Computed values

Within r²SCAN, substitutional W (on Ti) at the (131) twin interface in Strukturbericht C54 TiSi2 (1.37 solute atoms nm⁻², cell setting with a shortest and c longest) (remark: not checked against measurements; the solute's site lies off the boundary plane) is found to have a segregation energy at the most favourable site relative to the corresponding bulk TiSi2 site, negative if bound of 0.09 eV.